Calculated properties

WMoSe4, sheet, +3% biaxial strain in its plane by GLLB-SC -> calculated smallest direct gap 1.596 eV
tetragonal Zn2SSe (P-4m2), -1.2% uniaxial strain along [001] by DFT-PBE -> energy relative to the unstrained cell 0.510 meV/atom, uniaxial stress, positive in tension -0.606 GPa
Au2GeS3 (Fdd2) by PET-OMat-S (machine-learned potential) -> lowest optical phonon at the zone centre (negative if imaginary) 15.08 cm⁻¹
tetragonal Pb2SnTiO6 (P4mm) by PBEsol+U (remark: doubtful: it includes the strain energy of another functional's geometry) -> energy relative to the P4/mmm structure 8.66 meV/atom